DFT results

crystal & space group & system & theory & remark & result \\
\hline
low-density amorphous InGaZnO4 (mass density 4.75 g/cm³) containing an H_i defect & - & 168-atom cell, configuration 8 & HSE06 (relaxed in HSE06) + transition-state theory with r2SCAN prefactors & a learned potential made the glass; the activation energy is too high, to judge by measurements & activation energy for defect diffusion (charge +1, 100–400 °C) 1.80 eV; log10 of the Arrhenius prefactor of the diffusivity in cm²/s for charge +1 between 100 and 400 °C -2.1 \\
F occupying the oxygen site in amorphous 3:1:2 In-Ga-Zn oxide & - & Fermi level at E_c, reference states 1/2 F2 and 1/2 O2, first shell of the O site before defect formation: Ga 1.85 Å, Zn 2.02 Å, Zn 2.05 Å, In 2.11 Å & HSE06 & a learned potential made the glass; not checked against measurements; one site in one model; the ion has left its site, so it's more like an interstitial near a neutral vacancy; includes a lasting rearrangement of the glass & formation energy in charge state -1 0.73 eV \\
non-crystalline SiO2 with 4.1 surface OH groups per square nanometer & - & reaction O-H* + HfCp(OMe)3 → O-Hf(C5H5)(OMe)2* + MeOH (HfCp(OMe)3 = (cyclopentadienyl)trimethoxohafnium) at a full inhibitor layer of bis(dimethylamino)dimethylsilane (bound by SiMe2(NMe2)2 + H* → SiC4H12N* + C2H7N; 2.1 per nm²), less one molecule per cell,, 1.45 nm² surface unit cell & HSE06-D3(BJ)//r2SCAN+rVV10 & not checked against measurements; one patch of a glass that a learned potential made; the reference layer relaxed to a lower form; the slab has a lower form & apparent barrier (transition state vs. separated reactants) -0.61 eV; activation barrier relative to the adsorbed state 0.34 eV; shift of the transition-state energy by the inhibitor, inhibited less uninhibited surface, each at its best site 0.55 eV; reaction energy from the separated reactants to the adsorbed products -0.91 eV; overall energy change of reaction from isolated reactants to isolated products -0.68 eV \\
the reaction PtCl2(CO)2* + H* → PtCl(CO)2* + HCl* on Si-terminated PtSi(011) (axes b < a < c) & - & - & optB88-vdW//rev-vdW-DF2 & the same calculation in rev-vdW-DF2 missed its lab check; a pose with a barely broken bond is lower; further bonds break past the saddle & activation energy E_a (reference: reactants adsorbed separately) 0.87 eV \\
a stack of pseudomorphic Ge on Si0.25Ge0.75(001) & - & interface 1 & TASK & not checked against measurements & conduction band offset (CBM of Si0.25Ge0.75 less that of Ge) -0.13 eV \\
the gas-phase dissociation AlH2(NMe2)⁺ → AlH2 + NMe2⁺ & - & - & ωB97M-V//ωB97X-D3(BJ) & not checked against measurements; a ground state's spin is unsure; the ion is taken intact, though it has a lower isomer & E_diss at 0 K 4.83 eV \\
amorphous HfO2 with 6.7 OH per nm² & - & reaction O-H* + Hf(OtBu)4 → O-Hf(OtBu)3* + tBuOH (Hf(OtBu)4 = tetrakis(tert-butoxo)hafnium) at a full inhibitor layer of acetylacetone (enol) (bound by Hacac + OH* → C5H7O2* + H2O; 3.3 per nm²), 1.19 nm² cell & HSE06-D3(BJ)//r2SCAN+rVV10 & not checked against measurements; from a constrained structure, not a true saddle; one patch of a glass that a learned potential made & apparent barrier (transition state vs. separated reactants) 3.24 eV; shift of the transition-state energy by the inhibitor, inhibited less uninhibited surface, each at its best site 5.37 eV \\
ferroelectric orthorhombic zirconia & - & zirconium-site calcium (Ca_Zr), each chemical potential set to the energy per atom of the pure element & rev-vdW-DF2 with HSE06 band edges & not checked against measurements & formation energy ΔE_f with the Fermi level at the center of the bandgap 2.69 eV; most stable charge state with the Fermi level at midgap -2 e \\
gaseous AlMe(NEtMe)⁻ & - & singlet, anion of: (ethylmethylamido)(methyl)aluminium & ωB97X-D3(BJ) & - & center-to-ligand Al-C separation 2.054 Å; interatomic distance d(Al-N) 1.876 Å; θ(C–Al–N) 100 deg \\
Si(100)-(2×1):Cl with one Cl per dimer atom & - & etch step (*Si)2(*SiCl)SiCl + NH3(g) → (*Si)2(*SiCl)Si(NH2) + HCl(g) (NH3 replacing Cl), 1.18 nm² supercell & RPBE//r2SCAN+rVV10 & not checked against measurements & binding energy of the reactant to the surface (negative if bound) 0.47 eV; relative energy of the separated products (separated reactants = 0) 0.40 eV; energy of reaction from infinitely separated reactants to surface-bound products prior to desorption 0.48 eV; desorption energy E_des of the volatile product -0.08 eV \\
Ru (ruthenium) & #194 & isolated 1.17 nm thick (10-10) slab, 10-atomic-layer film at 300 K, current flow parallel to [1-210], two Ru-terminated surfaces with a first interlayer distance of 0.78 Å as cleaved, 8.7 O adatoms per nm² in an ordered array on the upper one & PBEsol on rescaled r2SCAN geometries & not checked against measurements; functionals differ widely on its moments & ballistic conductance per unit width for a Fermi level shift of -0.2 eV 18.1 G₀/nm; ballistic conductance per unit width for a Fermi level shift of -0.1 eV 18.3 G₀/nm; ballistic conductance per unit width for a Fermi level shift of +0.1 eV 19.0 G₀/nm; ballistic conductance per unit width for a Fermi level shift of +0.2 eV 20.3 G₀/nm \\
polar orthorhombic (Pca21) Hf0.5Zr0.5O2 with Ba on 3.12% of the cation sites and compensating vacancies on 1.56% of the O sites & - & stress-free, one quasi-random Zr16Hf15BaO63 cell, single domain, axis 1 the long one and 3 along the polarization as counted from fluorite & LDA & not checked against measurements & stiffness tensor element c44 88 GPa; stiffness tensor element c55 90 GPa; stiffness tensor element c66 122 GPa \\
NiAl (nickel monoaluminide) & #221 & vacancy-assisted sodium migration, substitutional on the Ni site, paired with V_Ni & r²SCAN & this method missed its lab check; an upper bound & E_a for diffusion at constant c_v 2.78 eV \\
trimethyl(pyrrolidino)silane adsorbed on W(110), with half a layer of O in threefold hollows (2×1) & - & coverage 0.88 per nm², intact & r2SCAN+rVV10 & - & shortest H_ads–W_surf bond distance 2.15 Å; largest adsorption-induced change in C-H bond length 0.089 Å; largest adsorption-induced change in C-N bond length -0.063 Å; largest adsorption-induced change in Si-N bond length 0.025 Å \\
bare TiN(100) & - & reaction [CH3O]* + Ru(EtCp)2 → EtCp* + [CH3O]Ru(EtCp) (Ru(EtCp)2 = bis(ethylcyclopentadienyl)ruthenium) at a full inhibitor layer of trimethoxy(propyl)silane (bound by Si(nPr)(OMe)3 → SiC5H13O2* + CH3O*; 1.7 per nm²), 1.78 nm² cell & rev-vdW-DF2//r2SCAN+rVV10 & not checked against measurements; from a constrained structure, not a true saddle; its electronic state is in doubt & activation barrier relative to the adsorbed state 6.25 eV \\
gaseous CrS2 & - & name: chromium disulfide & r2SCAN-D4//ωB97X-D3(BJ) & not checked against measurements; the double hybrid and the other functionals disagree & vertical EA 2.90 eV; electron affinity E(optimized neutral) − E(optimized anion) 3.10 eV \\
SiH2N(CH3)2* → SiHN(CH3)2* + H* on Mo(111) & - & - & r2SCAN+rVV10//rev-vdW-DF2 & the same calculation in rev-vdW-DF2 missed its lab check & activation energy from the adsorbed reactant 0.27 eV \\
aqueous-phase reaction of [Ru(HO2)2(H2O)4]⁺ with HO2⁻ giving [Ru(HO2)3(H2O)3] + H2O & - & ligand, in any protonation state: peroxide & r2SCAN-D4/SMD//B3LYP-D4 with 12 explicit outer waters & the same calculation in ωB97M-V/SMD missed its lab check; the method's mean absolute error on like measurements is 1.9 log units & log stability constant (log₁₀ K) at 25 °C 7.3 \\
diamond-cubic germanium & - & gold on a lattice site (Au_Ge), total spin moment of 0 μB in the -1 charge state and 1 μB in the -2 charge state & r²SCAN & the spin is unsure; one charge would lose its carrier to a band; such values missed their lab check & full width at half maximum of the emission band at 0 K for hole capture at charge -2 0.05 eV \\
Ba-alloyed SrHfO3 perovskite with 6 Ba on the Sr sublattice per 8 formula units & - & one SQS realization, zero-stress geometry, s.g. P2/m & r2SCAN+rVV10 & not checked against measurements; its symmetry isn't settled & calculated band gap 4.28 eV \\
polar orthorhombic (Pca21) ZrO2 with Sb on 6.25% of the cation sites and compensating vacancies on 1.56% of the O sites & - & stress-free, one quasi-random Zr30Sb2O63 cell, uniform polarization reversal with oxygen crossing the cation planes, through Pbcm & r2SCAN+rVV10 & not checked against measurements & ferroelectric switching barrier 131.3 meV per formula unit; end-point energy difference of the switching path (final minus initial) at fixed dopant arrangement 0.3 meV per formula unit; spontaneous polarisation along c, taken as half the switched charge 68.4 μC/cm² \\
the aqueous cleavage of the B-F bond of [BF3-F]⁻ by water & - & 3 further explicit waters, in pure water, direct path with no adduct & DLPNO-CCSD(T)/CBS//B3LYP-D4 plus ωB97M-V/SMD solvation & this method missed its lab check & ΔG‡ at 25 °C (maximum rise in G from the reactants or any prior minimum) 136.4 kJ/mol; log10 of the per-bond transition state theory rate in s⁻¹ at 25 °C in pure H2O -11.1 \\
unsupported ultrathin film of rutile-phase TiO2 (P42/mnm) consisting of 6 cation planes parallel to (101) & - & 2×1 slab model with a 50 Å² cross section, 3 H2O added to each of its two faces & r2SCAN+rVV10 & not checked against measurements; sensitive to the arrangement of H & mean cation–O bond length for 2-coordinate O on the higher-vacuum-level side 1.83 Å; mean Bader charge on O atoms coordinated to 2 cations on the higher-vacuum-level face -1.10 e; mean cation–O bond length for 3-coordinate O on the higher-vacuum-level side 1.98 Å; mean Bader charge on O atoms coordinated to 3 cations on the higher-vacuum-level face -1.19 e; average bond length of OH bonded to 1 cation on the surface with the higher vacuum level 1.91 Å; mean q_Bader of OH bound to 1 cation (face with higher E_vac) -0.61 e \\
the first transition state in the aqueous cleavage of the Si-Si bond of Si(OH)3-SiH3 (a cluster model of silicon) by F⁻ & - & 6 further explicit waters, etchant at 1 mol/L, associative path; at this point: Si-F forms & B3LYP-D4/C-PCM & - & Si–Si distance to the leaving group 2.334 Å; absolute value of the imaginary frequency 106 cm^-1; Si···F distance for the bond being formed 2.177 Å; angle between the forming bond and the leaving-group bond 77 deg \\
the aqueous cleavage of the Si-O bond of Si(CH3)(OH)2-OSiH3 (a cluster model of a low-k organosilicate) by HF2⁻ with NH4⁺ & - & 3 further explicit waters, etchant at 1 mol/L, its parts already together, associative path & ωB97M-V/C-PCM//B3LYP-D4 & this method missed its lab check & complexation free energy at 25 °C (reactant complex minus separated reactants) 25.7 kJ/mol; relative Gibbs energy of TS1 (Si-F formation, 25 °C, separated reactants taken as zero) 79.8 kJ/mol; ΔG_IM relative to the sum of the isolated reactants (adduct intermediate, T = 25 °C) 49.0 kJ/mol; ΔG(TS2, Si–O cleavage + H transfer) vs. separated reactants at 25 °C 59.8 kJ/mol; Gibbs free energy of the product complex relative to the separated reactants at 25 °C 11.0 kJ/mol \\
Σ19 (331)[1-10] symmetric tilt grain boundary in fcc Cu & - & - & GGA-PBEsol & not checked against measurements & work of separation (W_sep) 2.87 J m⁻² \\
homogeneous gas-phase ligand metathesis ZrCl4 + SiH3N(CH3)2 → Zr(N(CH3)2)Cl3 + SiH3Cl & - & - & ωB97M-V//ωB97X-D3(BJ) & - & Eckart tunneling coefficient of the highest-lying transition state at 100 °C 1; Eckart tunneling coefficient of the highest-lying transition state at 200 °C 1; Eckart tunneling coefficient of the highest-lying transition state at 300 °C 1; Eckart tunneling coefficient of the highest-lying transition state at 400 °C 1 \\
gas-phase dissociative electron attachment e⁻ + Mo(MeCp)(CO)2(NO) → Mo(CO)2(NO) + MeCp⁻ & - & - & B2GP-PLYP-D3(BJ)//ωB97X-D3(BJ) & not checked against measurements; the double hybrid and the other functionals disagree; spin-contaminated & thermochemical threshold at 0 K 4.39 eV \\
antipolar orthorhombic (Pbca) Hf0.5Zr0.5O2 doped with 12.5 cat.% La, charge-compensated by oxygen vacancies on 3.12% of the O sites & - & relaxed lattice parameters and positions (zero stress), one Hf14Zr14La4O62 SQS, no configurational averaging & GGA-PBEsol & not checked against measurements & E − E_Pca2_1 0.2 meV per formula unit \\
the reaction NiO(CH2CHCH2)* → NiO* + CH2CHCH2* on Ni(111) & - & - & optB88-vdW//rev-vdW-DF2 & this method puts whole depositions too far uphill & reaction energy with each species adsorbed separately 0.54 eV \\
N adatom layer on RhAl(110) terminated by both Al and Rh atoms & - & 1.01 nm² surface supercell & r2SCAN+rVV10//rev-vdW-DF2 & not checked against measurements; the surface itself rearranges & mean energy of formation per adsorbate from N2(g) at 5.9 per nm² 0.12 eV; mean energy of formation per adsorbate from N2(g) at 7.9 per nm² 0.22 eV; mean energy of formation per adsorbate from N2(g) at 9.9 per nm² 0.26 eV; mean energy of formation per adsorbate from N2(g) at 11.9 per nm² 0.33 eV \\
product complex for the gas-phase ligand-exchange reaction MoOCl3 + AlH3 → MoH(O)Cl2 + AlH2Cl & - & 2S+1 = 2 & ωB97X-D3(BJ) & - & MBO(Cl–Al) for the additional bond between reactants 1 and 2 0.73; overall charge on the first reactant's atoms by Hirshfeld (stockholder) partitioning -0.09 e; summed atomic spin populations Σρ_spin of the reactant 1 fragment 0.96 \\